First-principles data

a missing oxygen atom near the interface of o-Hf₀.₅Zr₀.₅O₂(100) on a-SiO₂ (5.7 angstroms inside the SiO₂ (amorphous) from interface 1) was studied in TASK (remark: one site in one model; shallow levels aren't counted; includes a wider rearrangement of the stack), where its stable charge with the Fermi level at the VBM of orthorhombic Hf0.5Zr0.5O2 equals 2 e and its stable charge with the Fermi level at the CBM of orthorhombic Hf0.5Zr0.5O2 equals 0.00 e.